First-principles data

| Crystal | Case | Functional | Remark | Bond distance R(N–H) [angstrom] | Bond distance R(N–Si) [angstrom] | Nitrogen–oxygen bond distance to the adsorbate [angstrom] |
|---|---|---|---|---|---|---|
| NH₂/NH-terminated β-Si₃N₄(0001) with 6.0 NH₂ nm⁻² and 6.0 NH nm⁻² | surface N atom (bonded to 2 H and Si, and to O of the adsorbate; level with the adsorbate-free surface's top heavy atom) beside adsorbed atomic O, coverage 0.67 per nm² | r2SCAN+rVV10 | at best metastable, as a reacted form is lower | 1.03 | 1.85 | 1.40 |